Computed values

We ran r2SCAN+rVV10 on InZrSbO6 (P321) and found that its formation enthalpy is -2.44 eV atom⁻¹.
When tetragonal Cr₄Te₅ (I4/m) is calculated with r²SCAN, the shear modulus is 29 GPa and the Young's modulus E is 73 GPa.